Calculated properties

Crystal	Case	Method	Remark	net Mo GPC at 100 °C [atoms/nm²]	net Si GPC at 100 °C [atoms/nm²]	net Mo GPC at 200 °C [atoms/nm²]	net Si GPC at 200 °C [atoms/nm²]	net Mo GPC at 300 °C [atoms/nm²]	net Si GPC at 300 °C [atoms/nm²]
thermal ALD of MoSi2 on Mo/Si-terminated tetragonal MoSi2(110) from Mo((CH3)3CN)2(N(CH3)2)2, then SiH4	doses: 10 Pa for 2 s then 100 Pa for 10 s, with 5 s purges	a mean-field microkinetic model on rev-vdW-DF2 (worse than guessing on published processes)	this model missed its lab check; growth from the precursor alone may be false; the model has no sink for the precursor's carbon, so any that stays limits growth; saturation is unsure, as dense layers rebuild the surface; no growth of MoSi2, with solid Si3N4 favoured; that may be false, as this functional puts deposition too far uphill	0.00	0.0095	0.0056	0.011	0.0055	0.011